DFT results

When ScIr₂Si (space group Cmcm) is calculated with r2SCAN meta-GGA, the enthalpy of formation is -0.93 eV atom⁻¹. We ran r2SCAN meta-GGA on MgBeSe₂ (space group Cm) and found that its occupation n_4p per Se atom is 4.9 and its occupied Se 4p band center relative to the valence band maximum is -2.07 eV. We ran r2SCAN+rVV10 on Te₃SeO₈ (space group P1̄) and found that its occupation n_2p per O atom is 4.9 and its occupied O 2p band center relative to the valence band maximum is -3.17 eV. When the 119Sn Mössbauer spectrum of Cs3Cd2SnCl9 (space group P-3m1) is calculated with r2SCAN+rVV10, the Sn isomer shift relative to CaSnO₃ or SnO₂ is 4.26 mm/s, the Sn Mössbauer ΔE_Q is -0.01 mm/s, the zz component of the Sn electric-field-gradient tensor in its principal axis system is 0.125 ×10²¹ V/m² and the EFG asymmetry parameter η at the Sn site is 0.00. We ran r2SCAN shifted to the HSE06 gap on SrGe₂F₆ (space group C2/c) and found that its RI at 589 nm (31° from the c axis) is 1.53, its principal refractive index at 589 nm (11° from a) is 1.58 and its refractive index n along [010] at λ = 589 nm is 1.61. We ran HSE06 hybrid DFT on Zr₃Au₄Ge₄ (space group Pm) and found that its theoretical fundamental gap including spin–orbit effects is 0.00 eV. When ScPaVO6 (space group C2) is calculated with r2SCAN meta-GGA, the effective hole mass 2° away from the [101] direction is 5.1 m_0, the m* of holes at 27° from the a-axis is 13 m_0 and the hole effective mass along [010] is 33 m_0. We ran r2SCAN+rVV10 on YGaTe3 (space group Ama2) and found that its in-plane m_e* is 0.24 m_0, its electron DOS mass m_de is 0.33 m_0, its CB effective density of states at room temperature is 4.9e+18 cm⁻³, its splitting between the lowest and second-lowest conduction bands is 0.35 eV, its hole effective mass m_p* is 0.40 m_0 and its in-plane hole effective mass is 0.29 m_0. We ran r2SCAN meta-GGA on magnesium silver antimonide (space group I4̄c2) and found that its electron DOS mass m_de is 0.66 m_0, its CB effective density of states at room temperature is 1.3e+19 cm⁻³, its splitting between the lowest and second-lowest conduction bands is 0.55 eV, its hole effective mass m_p* is 0.26 m_0, its hole density-of-states effective mass is 1.2 m_0 and its N_v at room temperature is 3.5e+19 cm⁻³. When Ca₂BN₂F (space group Pnma) is calculated with r2SCAN meta-GGA, the E_above_hull is 0.0 meV per atom, the crystal binding energy relative to isolated atoms is 5.57 eV atom⁻¹ and the density is 2.76 g/cm3. Measurements on Ca2BN2F (Pnma) find a density of 2.745 g/cm³ (orthorhombic, from X-ray cell). We ran r2SCAN meta-GGA on Y₂CuGa₃ (space group P3m1) and found that its elastic shear modulus is 58.2 GPa, its elastic modulus is 141 GPa, its Poisson ratio is 0.22, its density is 6.31 g/cm3, its bulk modulus −V(∂P/∂V) is 81.2 GPa and its universal anisotropy factor A_U is 0.45. We ran r2SCAN+U on GaSnMoO6 (space group P42nm) and found that its elastic shear modulus is 111 GPa, its elastic modulus is 286 GPa, its Poisson ratio is 0.29, its density is 6.35 g/cm3, its bulk modulus −V(∂P/∂V) is 225 GPa and its universal anisotropy factor A_U is 1.0. We ran r2SCAN meta-GGA on YPt₂Al₅ (space group Immm) and found that its nearest-neighbour bond length d(Pt–Al) is 2.42 Å and its nearest-neighbour bond length d(Y–Pt) is 3.13 Å. When NaErMgCl₆ (space group P3̄1c) is calculated with r2SCAN+rVV10, the mean atomic volume is 24.7 A^3/atom. We ran r2SCAN meta-GGA on Zr₂Cr₃Ru (space group Cmcm) and found that its partial DOS of Zr 4d states at E_F per eV and Zr atom is 0.56, its partial DOS of Cr 3d states at E_F per eV and Cr atom is 0.57 and its partial DOS of Ru 4d states at E_F per eV and Ru atom is 0.47. We ran r2SCAN meta-GGA on Fe₆Ge₂P (space group P6̄2m) and found that its lightness in the CIE L*a*b* color space is 81, its colour parameter a* is -1, its b* is 7 and its CIELAB chroma C* is 7.